First-principles data

Compound, System, Method, Remark, min. Ti-Si bond distance [angstrom], Largest bond length d(Ti–Si) [angstrom], Distance from surface Ti to the bonded C atom of the adsorbate [angstrom], Distance from surface Ti to the bonded Ru atom of the adsorbate [angstrom]
clean C54-TiSi₂(001), "surface Ti atom (bonded to 8 Si, and to C and Ru of the adsorbate; level with the adsorbate-free surface's top heavy atom; one of 2 alike) beside intact adsorbed RuCp2, at a coverage of 0.64/nm²", r2SCAN+rVV10, "the thin slab distorts; the surface is metastable, as it has a lower form; partly dissociated, with a bond stretched by over 18%; a bond of the surface opens", 2.56, 3.03, 2.37, 2.65